Computed values

crystal  symmetry  system  method  remark  result
rhombohedral ordered Zn$_{0.5}$Cd$_{0.5}$Ga$_{0.5}$Al$_{1.5}$O$_{4}$  R3m  V$_{Al}^{0}$, 28-atom supercell  DFT-r2SCAN  -  total spin moment m$_{s}$ of the cell 3 Bohr magnetons; largest atomic spin magnetic moment 0.536 Bohr magnetons
MoSSe  -  Cl substituting for Se in a sheet, 25% Cl  DFT-r2SCAN  doubtful  total spin moment m$_{s}$ of the cell 1 Bohr magnetons
monoclinic ordered Ge$_{1.5}$Si$_{1.5}$N$_{4}$  C2  Al$_{Si}$ (site 2 of 2), 1/6 substitution  DFT-PBE  -  total spin moment m$_{s}$ of the cell 1 Bohr magnetons; largest atomic spin magnetic moment 0.067 Bohr magnetons
ε-FeSi  -  Co$_{Fe}$, 1/16 substitution  DFT-r2SCAN  doubtful: the moment doesn't fit the electron count, so bands are partly filled on this k-mesh  total spin moment m$_{s}$ of the cell 15.96 Bohr magnetons; largest atomic spin magnetic moment 1.390 Bohr magnetons
orthorhombic Sc$_{2}$YN$_{3}$  Cmcm  C$_{N}$ (next to 4 Sc and 2 Y), 4.17% C-doped  DFT-r2SCAN  doubtful  total spin moment m$_{s}$ of the cell 0.222 Bohr magnetons; largest atomic spin magnetic moment 0.070 Bohr magnetons
MgZn4S5  R3m  P substituting for S (site 2 of 5), 6.67% P  WC  -  total spin moment m$_{s}$ of the cell 1 Bohr magnetons; largest atomic spin magnetic moment 0.590 Bohr magnetons
orthorhombic Ta$_{2}$O$_{5}$  Cmmm  N$_{O}$ (site 1 of 3), 20% N-doped  WC  -  total spin moment m$_{s}$ of the cell 1 Bohr magnetons; largest atomic spin magnetic moment 0.674 Bohr magnetons
orthorhombic CuSbS$_{2}$  Pnma  P$_{S}$ (3-fold site), 1/16 substitution  DFT-PBEsol  doubtful: the moment doesn't fit the electron count, so bands are partly filled on this k-mesh  total spin moment m$_{s}$ of the cell 0.531 Bohr magnetons; largest atomic spin magnetic moment 0.049 Bohr magnetons
rhombohedral CrF$_{3}$  R$\bar{3}$c  H$_{i}^{0}$, 32-atom supercell  DFT-PBEsol  -  total spin moment m$_{s}$ of the cell 25 Bohr magnetons; largest atomic spin magnetic moment 3.006 Bohr magnetons
LiBiO3  R-3c  N substituting for O, 8.33% N  RPBE  -  total spin moment m$_{s}$ of the cell 1 Bohr magnetons; largest atomic spin magnetic moment 1.006 Bohr magnetons
KNaSe  F-43m  As substituting for Se, 1 in 8  DFT-PBE  -  total spin moment m$_{s}$ of the cell 1 Bohr magnetons; largest atomic spin magnetic moment 0.887 Bohr magnetons
Na2NiAlF7  Imma  neutral Ni vacancy, 44-atom cell  DFT-PBEsol  doubtful  total spin moment m$_{s}$ of the cell 4 Bohr magnetons; largest atomic spin magnetic moment 1.312 Bohr magnetons
wurtzite MgTe  -  P$_{Te}$, -0.75% equibiaxial strain parallel to (0001), P doping level 12.5%  r2SCAN+D3(BJ)  doubtful: the moment doesn't fit the electron count, so bands are partly filled on this k-mesh  total spin moment m$_{s}$ of the cell 0.772 Bohr magnetons; largest atomic spin magnetic moment 0.155 Bohr magnetons
orthorhombic NbTaO$_{5}$  Pmc2$_{1}$  V$_{Ta}^{0}$, 28-atom supercell  MS2  -  total spin moment m$_{s}$ of the cell 5 Bohr magnetons; largest atomic spin magnetic moment 1.259 Bohr magnetons
InBi$_{2}$SbS$_{2}$Te$_{4}$  -  Bi$_{S}^{0}$ (next to 3 Bi, 2 In and 1 Sb) in a sheet, 20-atom supercell  DFT-r2SCAN  doubtful  total spin moment m$_{s}$ of the cell 0.110 Bohr magnetons; largest atomic spin magnetic moment 0.017 Bohr magnetons
trigonal ordered Zr$_{0.5}$Ti$_{0.5}$S$_{2}$  P$\bar{3}$m1  V$_{Zr}^{0}$, 24-atom supercell  vdW-DF-C09  doubtful: the moment doesn't fit the electron count, so bands are partly filled on this k-mesh  total spin moment m$_{s}$ of the cell 1.788 Bohr magnetons; largest atomic spin magnetic moment 0.265 Bohr magnetons
Mo4S5Te3  P3m1  V substituting for Mo (site 4 of 4), 1 in 16  DFT (LDA)  doubtful  total spin moment m$_{s}$ of the cell 0.000 Bohr magnetons; largest atomic spin magnetic moment 0.000 Bohr magnetons
rhombohedral ordered Mg$_{0.5}$Zn$_{0.5}$O  R$\bar{3}$m  V$_{Zn}^{0}$, 28-atom supercell  WC  doubtful: the moment doesn't fit the electron count, so bands are partly filled on this k-mesh  total spin moment m$_{s}$ of the cell 1.849 Bohr magnetons; largest atomic spin magnetic moment 0.130 Bohr magnetons
Ag  -  Mn$_{Ag}$, 1/27 substitution  DFT-r2SCAN  -  total spin moment m$_{s}$ of the cell 4.925 Bohr magnetons; largest atomic spin magnetic moment 4.329 Bohr magnetons
tetragonal Al$_{2}$ZnSe$_{4}$  I$\bar{4}$  V$_{Al}^{0}$ (site 1 of 2), 35-atom supercell  DFT-r2SCAN  -  total spin moment m$_{s}$ of the cell 1 Bohr magnetons; largest atomic spin magnetic moment 0.243 Bohr magnetons
hexagonal Li$_{3}$As  P6/mmm  V$_{Li}^{0}$ (2-fold site), 32-atom supercell  DFT-PBE  doubtful: the moment doesn't fit the electron count, so bands are partly filled on this k-mesh  total spin moment m$_{s}$ of the cell 0.651 Bohr magnetons; largest atomic spin magnetic moment 0.110 Bohr magnetons
monoclinic ordered AlP$_{0.375}$As$_{0.625}$  Pm  Al$_{As}^{0}$ (site 3 of 5), 32-atom supercell  DFT-HSE06  doubtful  total spin moment m$_{s}$ of the cell 0.500 Bohr magnetons; largest atomic spin magnetic moment 0.052 Bohr magnetons
Co2AlPb2  P-3m1  neutral Al vacancy, 30-atom cell  DFT (LDA)  doubtful  total spin moment m$_{s}$ of the cell 2.854 Bohr magnetons; largest atomic spin magnetic moment 0.530 Bohr magnetons
trigonal Ga$_{6}$P$_{5}$As  P3m1  V$_{P}^{0}$ (site 3 of 5), 36-atom supercell  DFT-PBE  doubtful  total spin moment m$_{s}$ of the cell 0.497 Bohr magnetons; largest atomic spin magnetic moment 0.044 Bohr magnetons
orthorhombic ordered Hf$_{0.5}$Ti$_{0.5}$O$_{2}$  P2$_{1}$2$_{1}$2  Ta$_{Hf}$, 1/4 substitution  DFT-PBEsol  -  total spin moment m$_{s}$ of the cell 1 Bohr magnetons; largest atomic spin magnetic moment 0.261 Bohr magnetons
Ge2Si5C  I-4  Mg substituting for Si (next to 4 Si), 1 in 20  WC  doubtful: the moment doesn't fit the electron count, so bands are partly filled on this k-mesh  total spin moment m$_{s}$ of the cell 0.666 Bohr magnetons; largest atomic spin magnetic moment 0.032 Bohr magnetons
trigonal ordered Si$_{0.5}$Ge$_{0.5}$  P$\bar{3}$m1  As$_{Ge}$ (next to 4 Si), 1/16 substitution  DFT-PBE  doubtful  total spin moment m$_{s}$ of the cell 0.000 Bohr magnetons; largest atomic spin magnetic moment 0.000 Bohr magnetons
rhombohedral Ti$_{2}$NiMgO$_{6}$  R3  V$_{Mg}^{0}$, 40-atom supercell  DFT-PBEsol  -  total spin moment m$_{s}$ of the cell 6.001 Bohr magnetons; largest atomic spin magnetic moment 1.374 Bohr magnetons
trigonal ZnGeN$_{2}$  P3m1  C$_{N}$ (next to 1 Ge and 3 Zn), 1/18 substitution  r2SCAN+rVV10  -  total spin moment m$_{s}$ of the cell 0.926 Bohr magnetons; largest atomic spin magnetic moment 0.215 Bohr magnetons
tetragonal Zr$_{3}$N$_{4}$  I4$_{1}$/amd  V$_{Zr}^{0}$ (4-fold site), 28-atom supercell  DFT (LDA)  doubtful: the moment doesn't fit the electron count, so bands are partly filled on this k-mesh  total spin moment m$_{s}$ of the cell 2.728 Bohr magnetons; largest atomic spin magnetic moment 0.305 Bohr magnetons
cubic SnZrBa$_{2}$O$_{6}$  Fm$\bar{3}$m  V$_{Zr}^{0}$, 40-atom supercell  DFT (LDA)  doubtful: the moment doesn't fit the electron count, so bands are partly filled on this k-mesh  total spin moment m$_{s}$ of the cell 3.333 Bohr magnetons; largest atomic spin magnetic moment 0.347 Bohr magnetons
tetragonal scheelite VBiO$_{4}$  -  Cl$_{O}$, 12.5% Cl-doped  r2SCAN+rVV10  -  total spin moment m$_{s}$ of the cell 1 Bohr magnetons